DFT results

compound; method; length of the newly formed Al–N bond in the second product [Å]; Mayer bond index for the Al-N bond formed in the second product; Hirshfeld charge of the aluminum atom in the second product [e]
the gas-phase ligand exchange Hf(N(CH3)2)4 + Al(CH3)3 → Hf(N(CH3)2)3(CH3) + Al(N(CH3)2)(CH3)2; ωB97X-D3(BJ); 1.78; 1.14; 0.57